First-principles data

Within ωB97M-V//ωB97X-D3(BJ), dissociative electron attachment to gas-phase C₂F₅I yielding F⁻ and CF₂ICF₂ (parent molecule: pentafluoroiodoethane) (remark: not checked against measurements) is found to have a 0 K thermochemical threshold energy of 1.93 eV.

Within CCSD(T)//ωB97X-D3(BJ), the gas-phase dissociative ionization e⁻ + MoCp → Mo + Cp⁺ + 2 e⁻ (remark: not checked against measurements) is found to have a 0 K thermochemical threshold energy of 10.75 eV.

the gas-phase dissociative ionization e⁻ + SiF(NHMe) → Si(NHMe)⁺ + F + 2 e⁻ was studied in CCSD(T)//ωB97X-D3(BJ) (remark: not checked against measurements), where its 0 K thermochemical threshold energy equals 12.94 eV.

Within CCSD(T)//ωB97X-D3(BJ), the gas-phase dissociative electron attachment e⁻ + CuClBr → CuCl⁻ + Br (remark: not checked against measurements) is found to have a 0 K thermochemical threshold energy of 0.67 eV.